Simulation summary

Sc₂Zn in Cmcm, No. 63 | r²SCAN | optical dielectric constant (real part, 633 nm) -0.73 | imaginary relative permittivity (2nk) at 633 nm 17
BaCaRh2Ge2 in P4mm | r2SCAN+rVV10 | CIELAB lightness L* 74 | CIE a* 1 | CIELAB b* 13 | metric chroma C*ab 13
La₅ON₄ in Immm, No. 71 | r²SCAN | worst-axis resistivity scaling figure of merit ρ0 × λ 39.2 ×10⁻¹⁶ Ω m²
C₇H₉N₃O₂ in P1̄, No. 2 | r2SCAN+rVV10 | ⟨q_Bader⟩(C) 0.46 e | ⟨q_Bader⟩(H) 0.26 e | ⟨q_Bader⟩(O) -1.26 e | ⟨q_Bader⟩(N) -1.00 e